Task: estimate the HSE06 + Boltzmann transport with a constant mean free path result for Zn₁₂Sc (space group I4/mmm) (r2SCAN-relaxed structure) (remark: the same calculation in r2SCAN missed its lab check; the mean Hall coefficient's sign depends on the scattering that is assumed).
Answer: ordinary weak-field Hall coefficient at 295 K (negative if electron-like) (field along a) -0.921 ×10⁻¹⁰ m³/C, ordinary weak-field Hall coefficient at 295 K (negative if electron-like) (field along c) 4.26 ×10⁻¹⁰ m³/C and ordinary weak-field Hall coefficient at 295 K (negative if electron-like) (averaged over directions) 0.805 ×10⁻¹⁰ m³/C

Task: estimate the HSE06 result for Zn and Si co-doped wurtzite Al₀.₇₅Sc₀.₂₅N (2.08% and 2.08% of cation sites, respectively) (fully relaxed, single Al₃₄Sc₁₂SiZnN₄₈ SQS) (remark: the same calculation in r2SCAN+rVV10 missed its lab check).
Answer: optical permittivity perpendicular to c 4.63 and optical permittivity along c 4.83

Q: What does r2SCAN + spin-orbit coupling give for Rb3Cu8S6 (space group C2/m) (r2SCAN structure, axes b < c < a)?
A: The mean Fermi velocity is 2.14 ×10⁵ m/s.

Task: estimate the transition-state theory on r2SCAN+rVV10 result for tricarbonyl(1,3-cyclohexadiene)ruthenium adsorbed on amorphous Si3N4 with 4.3 NH2 and 4.3 NH per nm² (1.16 nm² cell, gas at 10 Pa) (remark: not checked against measurements; one patch of a glass that a learned potential made; the slab has a lower form).
Answer: log10 of the equilibrium fractional coverage by the intact molecule, ignoring reactions (250 °C) -7.0

Task: estimate the optB88-vdW//rev-vdW-DF2 result for SiCl/C54-TiSi₂(111) (Si-terminated, Si precoverage 17.6 nm⁻²) (slab cell with a surface area of 1.36 nm²) (remark: the same calculation in rev-vdW-DF2 missed its lab check on clean surfaces; the surface itself rearranges; the layer rearranges into a lower form than its reference; an adsorbed state may be short-lived; the layer has a lower arrangement that the search missed; the search may have missed a lower arrangement of the layer).
Answer: formation energy (against SiH4(g), HCl(g) and H2(g)) -1.53 eV and change in adsorption energy from the clean surface (positive if weaker) -0.65 eV

Task: estimate the harmonic transition-state theory on r2SCAN+rVV10//rev-vdW-DF2 result for the reaction CHCN* → CH* + CN* on W(110) (remark: the same calculation in rev-vdW-DF2 missed its lab check on barriers).
Answer: log10 of the forward rate constant in s⁻¹ (200 °C) 9.7, log10 of the forward rate constant in s⁻¹ (300 °C) 10.3, log10 of the forward rate constant in s⁻¹ (400 °C) 10.8 and log10 of the backward rate constant in s⁻¹ (300 °C, per site at unit coverages) -3.0

Q: What does r2SCAN give for the point defect N_O in HZO (space group Cmmm) (Wyckoff site 4g with 1 Hf and 2 Zr neighbors at an average distance of 2.10 Å)?
A: The Bader charge of the N atom (defect charge +5) is 0.54 e, the Bader charge of the N atom (defect charge 0) is -1.29 e and the Bader charge of the N atom (defect charge -1) is -1.68 e.

Task: estimate the harmonic transition-state theory on r2SCAN+rVV10//rev-vdW-DF2 result for CCO(a) → C2(a) + O(a) on the Ir(111) facet (remark: the same calculation in rev-vdW-DF2 missed its lab check on barriers).
Answer: log10 of the forward rate constant in s⁻¹ (200 °C) -20.8, log10 of the forward rate constant in s⁻¹ (300 °C) -15.1, log10 of the forward rate constant in s⁻¹ (400 °C) -11.1 and log10 of the backward rate constant in s⁻¹ (300 °C, per site at unit coverages) -3.5

Task: estimate the r2SCAN result for an O atom (bonded to 1 In, 1 Ga and 2 Zn at 1.85 to 2.12 Å) in amorphous multicomponent oxide with In, Ga and Zn cations in a mole ratio of 1:3:6 (pristine structure from quench run 2) (remark: such values missed their lab check; a learned potential made the glass).
Answer: quadrupole coupling C_Q of ¹⁷O 2.24 MHz and field-gradient asymmetry η 0.84

Task: estimate the r2SCAN result for the 13 non-hydroxyl O atoms (those within 4 Å of the defect) at interstitial H (charge +1; as a hydroxyl; nearest metals In at 2.6 Å, In at 2.8 Å, In at 2.9 Å, In at 3.0 Å and Ga at 3.1 Å) in amorphous multicomponent oxide with In, Ga and Zn cations in a mole ratio of 2:2:1 (remark: not checked against measurements; a learned potential made the glass; without the cell's charged background, about 0.2 eV higher per unit of positive charge).
Answer: mean initial-state O 1s binding-energy shift (relative to the same atoms without the defect) 0.14 eV

Q: What does LDA on PBEsol geometries give for W₅Si₃ in the amorphous state (generated by melt quenching) (remark: a learned potential made the glass)?
A: The density of states at the Fermi level is 0.56 states/(eV atom) and the energy above the I4/mcm crystal is 0.293 eV/atom.

Q: What does harmonic transition-state theory on r2SCAN+rVV10//rev-vdW-DF2 give for the surface reaction Al(N(CH₃)₂)2F(ads) → Al(N(CH₃)₂)F(ads) + N(CH₃)₂(ads) on Al₃Ti(110) with Al termination (remark: the same calculation in rev-vdW-DF2 missed its lab check on barriers)?
A: The log10 of the forward rate constant in s⁻¹ (200 °C) is 3.1, the log10 of the forward rate constant in s⁻¹ (300 °C) is 4.9, the log10 of the forward rate constant in s⁻¹ (400 °C) is 6.2, the log10 of the backward rate constant in s⁻¹ (300 °C, per site at unit coverages) is 5.6 and the log10 of the reaction probability per collision from the gas (300 °C) is 0.0.

Task: estimate the r2SCAN on HSE06 geometries result for the Oᵢ-Oᵢ complex in β-gallia (space group C2/m) (charge +1, spin 1/2, about C1 symmetry, nucleus: O with 1 O at 1.31 Å and 2 Ga at 2.03 to 2.08 Å, 1.31 Å from the atom with the most spin) (remark: this charge is never the stable one).
Answer: quadrupole coupling eQVzz/h of ¹⁷O -13.2 MHz and net spin on the atom (in its Voronoi cell) 0.376 electrons

Task: estimate the r2SCAN result for an O atom (bonded to 1 In, 1 Ga and 1 Zn at 1.86 to 2.05 Å) in low-density a-InGaZnO₄ (ρ = 4.75 g/cm³) (pristine structure from quench run 7) (remark: such values missed their lab check; a learned potential made the glass).
Answer: quadrupole coupling C_Q of ¹⁷O 4.07 MHz and field-gradient asymmetry η 0.73

Q: What does transition-state theory on rev-vdW-DF2//r2SCAN+rVV10 give for the reaction [C4H9S]* + Ru(tmm)(CO)3 → [C4H9S]Ru(tmm)(CO)2* + CO (Ru(tmm)(CO)3 = tricarbonyl(trimethylenemethane)ruthenium) at a full inhibitor layer of butanethiol (bound by BuSH + OH* → C4H9S* + H2O; 3.0 per nm²) on hydroxylated m-ZrO₂(-111) with 4.5 bridging OH/nm² (surface cell area 1.33 nm², p = 10 Pa) (remark: not checked against measurements; an unconfirmed saddle; with estimated vibrations)?
A: The log10 of the net rate per site in s⁻¹, ignoring competing reactions (150 °C) is -14.3, the log10 of the net rate per site in s⁻¹, ignoring competing reactions (250 °C) is -11.7 and the log10 of the net rate per site in s⁻¹, ignoring competing reactions (350 °C) is -9.9.

Q: What does r2SCAN with HSE06 band edges give for the point defect Fᵢ in α-quartz germanium oxide (space group P3₁21) (remark: a lower state may be missing; the guest may have taken a host atom's site; a further charge may be stable)?
A: The highest stable charge is 2 e.

Task: estimate the scalar-relativistic ωB97M-V result for a pair of neutral K and Ag atoms in vacuum (collision treated classically, repulsive wall only, lowest state found, as a function of relative translational energy) (remark: not checked against measurements).
Answer: momentum-transfer cross section (at 100 eV) 4.09 Å², momentum-transfer cross section (at 300 eV) 2.48 Å², momentum-transfer cross section (at 1000 eV) 1.35 Å² and momentum-transfer cross section (at 3000 eV) 0.666 Å²

Task: estimate the ωB97M-V/SMD//B3LYP-D4 with 12 explicit outer waters plus a DLPNO-CCSD(T) correction found without them result for the reversible dissociation of C₂H₄O₂(aq) to C₂H₃O₂⁻(aq) and H⁺(aq) (ligand, in any protonation state: acetate) (remark: the method's mean absolute error on like measurements is 1.0 log units).
Answer: pKa at 25 °C 4.3

Q: What does scalar-relativistic LDA give for an isolated pair of neutral Be atoms (lowest electronic state found, relative to the separate atoms) (remark: not checked against measurements)?
A: The interaction energy (1.2 Å apart) is 5.808 eV, the interaction energy (1.3 Å apart) is 4.055 eV, the interaction energy (1.4 Å apart) is 2.825 eV, the interaction energy (1.5 Å apart) is 1.809 eV, the interaction energy (1.6 Å apart) is 1.021 eV and the interaction energy (1.8 Å apart) is 0.213 eV.

Task: estimate the rev-vdW-DF2//r2SCAN+rVV10 result for the reaction GeH4(g) → GeH3* + H* (dissociative adsorption) at two neighbouring atoms of a step's edge (bare Si and bare Si) on bilayer-stepped 4H-SiC(000-1), otherwise H-saturated (in-plane supercell area 2.62 nm²) (remark: not checked against measurements; a structure isn't fully relaxed; its electronic state is in doubt).
Answer: adsorption energy before reaction (negative if bound) -0.25 eV and reaction energy (from the separated reactants to the product) -3.11 eV

Q: What does r2SCAN give for wurtzite GaN doped with 33.3% La on the cation sites ((0001) film, biaxial strain ε = -2%, one quasi-random cation arrangement in a Ga₃₂La₁₆N₄₈ cell) (remark: not checked against measurements)?
A: The lattice constant a is 3.376 Å and the lattice constant c is 5.635 Å.

Q: What does r2SCAN give for an O vacancy near the interface of Hf₀.₅Zr₀.₅O₂ on SiO₂ on Si(001) (1.1 Å into the amorphous Hf0.5Zr0.5O2 from interface 2, the first interface of SiO2 with Hf0.5Zr0.5O2, total charge +1, reaction: H in the O vacancy → the vacancy + H on a nearby anion) (remark: one path at one site in one model; not checked against measurements)?
A: The forward barrier is 3.07 eV, the reverse barrier is 0.45 eV and the reaction energy (final less initial state) is 2.62 eV.

Task: estimate the r2SCAN result for Ge on Ga's site next to interstitial H in wurtzite GaN (space group P63mc) (net spin 0 μB at charge +2 and 1 μB at charge +1, in a metastable form at charge +2) (remark: one charge is never the lowest (negative U); the pair isn't bound at some charges; from an extrapolated curve; such values missed their lab check).
Answer: relaxation energy (charge +1, from the geometry of charge +2) 1.53 eV and Huang Rhys factor (charge +1, from the geometry of charge +2) 51

Task: estimate the scalar-relativistic MP2 result for an isolated pair of neutral Co and Ni atoms (lowest electronic state found, relative to the separate atoms) (remark: not checked against measurements).
Answer: interaction energy (0.6 Å apart) 605.5 eV, interaction energy (0.7 Å apart) 336.4 eV, interaction energy (0.8 Å apart) 196.3 eV, interaction energy (0.9 Å apart) 116.2 eV, interaction energy (1.1 Å apart) 38.58 eV and interaction energy (1.5 Å apart) 3.045 eV

Task: estimate the r2SCAN result for P_Cu at the (211) twin boundary in θ-CuAl₂ (one solute per 0.74 nm² of GB, occupying the most loosely packed Cu site) (remark: not checked against measurements).
Answer: segregation energy from a substitutional site in bulk CuAl2 (negative if bound) 0.00 eV

Task: estimate the PBEsol Born charges result for the cell's unreacted Si-H bonds (9, held in place) around the step SiH4(g) → SiH3* + H* (at two bonded surface atoms (bare Ge and bare Ge)) on otherwise H-covered Si(110) (1.3 nm² cell) (remark: not checked against measurements; the product may have lower forms; rough, from few k-points).
Answer: summed infrared intensity of their stretches (after the step, field normal to the surface) 56 km/mol

Q: What does scalar-relativistic ωB97M-V give for a pair of neutral Li and K atoms in vacuum (lowest state found, E(AB) − E(A) − E(B)) (remark: not checked against measurements)?
A: The interaction energy (0.05 Å apart) is 11633.2 eV, the interaction energy (0.07 Å apart) is 7421.5 eV, the interaction energy (0.1 Å apart) is 4421.1 eV, the interaction energy (0.125 Å apart) is 3125.1 eV, the interaction energy (0.15 Å apart) is 2327.1 eV and the interaction energy (0.2 Å apart) is 1432.3 eV.

Task: estimate the ωB97M-V/C-PCM//B3LYP-D4 result for aqueous Ga-O scission with HF as the etching species (Ga(OH)₂(H₂O)-OGa(OH)₂(H₂O) cluster for Ga₂O₃) (3 additional explicit water molecules, 1 M etchant, pathway in which the metal first binds the incoming group) (remark: this method missed its lab check; the change with temperature is unreliable; the metal has fewer neighbors than in many solids, so may react far more easily than its film; the metal may hold too few waters; ωB97M-V's barriers on metals are below measured ones; forms with a further bridge, which can be much lower, were left out).
Answer: log10 of the Eyring rate per bond in s⁻¹ (80 °C, 1 mol/L of etchant) 7.4

Q: What does ωB97M-V/SMD//B3LYP-D4 give for the reaction HF + Y(OH)₂(OHf(OH)₃)(H₂O) → HfF(OH)₃ + Y(OH)₃(H₂O) in water (non-ionized species at 1 mol·L⁻¹ in pure water, solvent not modeled explicitly) (remark: checked against only a few measurements; the continuum hydrates HF too weakly)?
A: The Gibbs energy of reaction at 25 °C is -44.1 kJ/mol and the electronic energy of reaction is -17.7 kJ/mol.

Task: estimate the harmonic transition-state theory on rev-vdW-DF2 result for the dissociation step *Si(CH₃)₂ → *SiCH₃ + *CH₃ on the (110) facet of Mo (remark: this method missed its lab check on barriers).
Answer: log10 of the forward rate constant in s⁻¹ (200 °C) 10.5, log10 of the forward rate constant in s⁻¹ (300 °C) 10.9, log10 of the forward rate constant in s⁻¹ (400 °C) 11.2 and log10 of the backward rate constant in s⁻¹ (300 °C, per site at unit coverages) 2.7

Q: What does r2SCAN give for Hf-site Y in the TiN(111)/o-phase Hf₀.₅Zr₀.₅O₂/TiN(111) capacitor enriched in O by 5.6 atoms/nm² (2.9 Å from the outermost electrode plane at interface 1, site bonded to 7 O, 6.3×10¹³ cm⁻²) (remark: one site in one model; not checked against measurements)?
A: The formation energy at the electrode's Fermi level (against hcp Y and hcp Hf) is -1.68 eV.

Task: estimate the rev-vdW-DF2 on r2SCAN+rVV10 geometries result for one NO molecule in OSG network (SiCOH) of composition Si₃₀C₁₀O₅₅H₃₀ with a third as many CH3 groups as silicon atoms (diffusion bottleneck in a single cell, its center 2.06 Å from the closest atom of the guest-free glass, closest contact d(N–H) = 2.42 Å) (remark: not checked against measurements; the glass is a bond-switching model; the search can miss sites where the gas takes an electron or reacts; the gas only turns or shifts at the saddle; the top is approximate, as no saddle converged).
Answer: barrier to permeation (highest point of the easiest path through the glass, relative to the free gas) 0.25 eV and barrier to diffusion (highest point of the easiest path through the glass, relative to the lowest site) 0.50 eV